Calculated properties

We ran G0W0@r2SCAN, before the exciton on BaGa12O19 (P63/mmc) and found that its theoretical QP gap Eg (G₀W₀, no e–h interaction) is 4.92 eV.
We ran r²SCAN on a (110)-oriented surface of GaMg2AgSe4 (I-42m) and found that its surface formation energy is 0.46 J m⁻².
We ran linear response in r2SCAN on GaSc4S3 (R-3m) (spin-orbit: if heavy) and found that its λ is 0.54.
We ran r2SCAN+U, with HSE06's ε∞ on Al2Co3Si3O12 garnet and found that its static k value is 17.3.